anisotropic Eliashberg theory in r2SCAN gives LuIr2Si2 (space group P4/nmm) a Tc (anisotropic Eliashberg, r2SCAN) of 2.9 K.
anisotropic Eliashberg theory in r2SCAN predicts that cubic Ti-Cu-Hg compound TiCu2Hg (space group Fm-3m) has a Tc (anisotropic Eliashberg, r2SCAN) of 0.1 K.